{"compound": "2-atom Rh cluster on TiN(111), with a full layer of O in the places of the next N, and H on one O in three", "system": "most favorable adsorption geometry found, cluster unreacted with the surface", "method": "r²SCAN+rVV10", "remark": "this method missed its lab check; rests on an intact structure that is metastable against reacting with the surface; an idealized termination", "cluster binding energy per atom vs. separated adatoms on the surface (positive = bound) [eV]": 0.43, "dissociation energy for loss of one atom as an isolated adatom [eV]": 0.86, "energy per metal atom referenced to the bulk phase of the metal [eV]": 3.60, "average binding energy per atom of the supported cluster, free-atom reference (positive = bound) [eV]": 2.19}